Calculated properties

MACE-MPA-0 (machine-learned potential) run on rhombohedral AlLaO3 in R-3c, hydrogen substitutional on oxygen, on 1 of 24 sublattice sites finished: substitutional energy = 4.66 eV
N12 run on Ga2Sc5Sn in Fmmm, lead substitutional on tin, on 1 of 4 sublattice sites (remark: doubtful: it includes the strain energy of another functional's geometry) finished: substitutional energy = 0.81 eV
vdW-DF2 run on Ba2MgP2 in Ibam, oxygen substitutional on phosphorus, on 1 of 12 sublattice sites (remark: doubtful: it includes the strain energy of another functional's geometry) finished: substitutional energy = -1.33 eV
r²SCAN+SOC run on AuBr6K in P-1, barium substitutional on potassium, on 1 of 4 sublattice sites (remark: doubtful: it includes the strain energy of another functional's geometry) finished: substitutional energy = -2.47 eV